Ca solute in tantalum nitride TaN (P-62m) (rich limits set by the pure elements or spontaneous vacancies, ignoring other compounds) was studied in RPBE on r2SCAN geometries (remark: the same calculation in r2SCAN missed its lab check; may not be converged with the cell's size; this route is in doubt), where its Q (V_Ta mechanism, equilibrium, Ta-rich, from the most stable site) equals 6.10 eV and its equilibrium activation energy Q for diffusion via Ta vacancies in the N-rich limit, measured from its lowest-energy site equals 4.13 eV.